Simulation summary

[AM05] NbWCo4 (F-43m, no. 216), +3% [001] uniaxial strain (remark: doubtful): maximum atom-resolved spin moment = 0.000 μB
[PET-OMAD-S (machine-learned potential)] HfNbSi4 (F222, no. 22): bulk elastic modulus = 148 GPa